## Ga4AlP2As3 (R3m)
DFT (LDA) results
hole effective mass (harmonic mean over directions): 0.129 m_e

## Au2BrI (No. 113)
DFT (r2SCAN) results
hole effective mass (harmonic mean over directions): 0.592 m_e

## calcium cadmium zinc selenide CaCd2ZnSe4 (No. 160)
r2SCAN+D3(BJ) results
hole effective mass (harmonic mean over directions): 0.520 m_e

## Be3Cd3Se2Te4 (No. 156)
AM05+U results
hole effective mass (harmonic mean over directions): 0.253 m_e